Computed values

At the r2SCAN+U level, monoclinic Mn₃(PO₄)₂ (manganese(II) phosphate) (P2₁/c, monoclinic) (temp. 300 K) shows a κL ∥ a (within one 100 nm grain) of 1.4 W/m-K, an intragrain lattice thermal conductivity along b for a grain size of 100 nm of 2.0 W/m-K and a lattice thermal conductivity κL of an individual 100 nm crystallite along the c axis of 1.2 W/m-K.
According to r2SCAN meta-GGA, trigonal MnZn₄S₅ (P3m1, trigonal) (temp. 600 K) has a κL ∥ a (within one 100 nm grain) of 4.5 W/m-K, an intragrain lattice thermal conductivity along b for a grain size of 100 nm of 4.5 W/m-K and a lattice thermal conductivity κL of an individual 100 nm crystallite along the c axis of 3.1 W/m-K.
At the r2SCAN meta-GGA level, stibiocolumbite (NbSbO₄) (temp. 300 K) shows a κL ∥ a (within one 100 nm grain) of 2.1 W/m-K, an intragrain lattice thermal conductivity along b for a grain size of 100 nm of 1.4 W/m-K and a lattice thermal conductivity κL of an individual 100 nm crystallite along the c axis of 1.9 W/m-K.
According to r2SCAN+rVV10, CrP2S6 (R3) (at 600 K) (remark: metallic, and in good metals electrons carry most of the heat; the lattice part leaves out scattering by electrons, so may be too high) has a κL ∥ a (within one 100 nm grain) of 3.9 W/m-K, an intragrain lattice thermal conductivity along b for a grain size of 100 nm of 3.9 W/m-K and a lattice thermal conductivity κL of an individual 100 nm crystallite along the c axis of 0.66 W/m-K.
According to r2SCAN+U, Al4Cr2O9 (P-3c1) (at 600 K) has a κL ∥ a (within one 100 nm grain) of 8.7 W/m-K, an intragrain lattice thermal conductivity along b for a grain size of 100 nm of 8.7 W/m-K and a lattice thermal conductivity κL of an individual 100 nm crystallite along the c axis of 7.9 W/m-K.
At the r2SCAN+rVV10 level, tetragonal BeMgTe₂ (I4̄2d, tetragonal) (temp. 300 K) shows a κL ∥ a (within one 100 nm grain) of 7.4 W/m-K, an intragrain lattice thermal conductivity along b for a grain size of 100 nm of 7.4 W/m-K and a lattice thermal conductivity κL of an individual 100 nm crystallite along the c axis of 6.5 W/m-K.
At the r2SCAN+rVV10 level, monoclinic W₂CrTe₂Se₄ (Pc, monoclinic) (temp. 300 K) (remark: metallic, and in good metals electrons carry most of the heat; the lattice part leaves out scattering by electrons, so may be too high) shows a κL ∥ a (within one 100 nm grain) of 0.49 W/m-K, an intragrain lattice thermal conductivity along b for a grain size of 100 nm of 15 W/m-K and a lattice thermal conductivity κL of an individual 100 nm crystallite along the c axis of 15 W/m-K.
At the r2SCAN meta-GGA level, orthorhombic MgBaTe₂O₇ (Ama2, orthorhombic) (temp. 600 K) shows a κL ∥ a (within one 100 nm grain) of 2.9 W/m-K, an intragrain lattice thermal conductivity along b for a grain size of 100 nm of 0.86 W/m-K and a lattice thermal conductivity κL of an individual 100 nm crystallite along the c axis of 2.0 W/m-K.
According to r2SCAN meta-GGA, tetragonal TaBO₄ (tantalum borate) (I4₁/amd, tetragonal) (temp. 600 K) has a κL ∥ a (within one 100 nm grain) of 11 W/m-K, an intragrain lattice thermal conductivity along b for a grain size of 100 nm of 11 W/m-K and a lattice thermal conductivity κL of an individual 100 nm crystallite along the c axis of 11 W/m-K.
According to r2SCAN+U, NiMn2O6 (P-31m) (at 600 K) has a κL ∥ a (within one 100 nm grain) of 6.0 W/m-K, an intragrain lattice thermal conductivity along b for a grain size of 100 nm of 6.0 W/m-K and a lattice thermal conductivity κL of an individual 100 nm crystallite along the c axis of 3.8 W/m-K.
According to r2SCAN meta-GGA, tetragonal Al₂GeS (I4̄2d, tetragonal) (temp. 600 K) has a κL ∥ a (within one 100 nm grain) of 4.2 W/m-K, an intragrain lattice thermal conductivity along b for a grain size of 100 nm of 4.2 W/m-K and a lattice thermal conductivity κL of an individual 100 nm crystallite along the c axis of 4.3 W/m-K.
At the r2SCAN meta-GGA level, monoclinic BeSiAsP (Cc, monoclinic) (temp. 300 K) shows a κL ∥ a (within one 100 nm grain) of 19 W/m-K, an intragrain lattice thermal conductivity along b for a grain size of 100 nm of 18 W/m-K and a lattice thermal conductivity κL of an individual 100 nm crystallite along the c axis of 20 W/m-K.